| Compound | Method | D(E) averaged from about 0.2 eV below to about 0.2 eV above E_F [states/eV per atom] |
|---|---|---|
| AlB2-type titanium diboride | rVV10 | 0.138 |